Simulation summary

additional Ar atom in a-W2N, in one cell, at the most stable site, with nearby atoms N 2.64, N 2.66, N 2.69, W 2.75, W 2.83, N 2.85, N 2.88, N 2.89, W 2.90, W 3.01, W 3.30, W 3.32, W 3.43, W 3.50 Å away
functional: r²SCAN
remark: a most stable site has a host atom moved to another place, and a lower one may have been missed; a learned potential made the glass
argon vibrational wavenumber in the fixed host (lowest of three modes): 160 cm-1
frequency of the second-lowest of the three argon vibrational modes with the host held fixed: 212 cm-1
highest of the three Ar vibrational frequencies with host atoms fixed: 290 cm-1